Q: What does r2SCAN+rVV10 give for the Bi2Ru2O7(111) (Fd-3m)/Bi2Te2Se(0001) (R-3m) interface (remark: this method failed a lab check: work of separation)?
A: The work of interfacial separation is 0.46 J/m^2.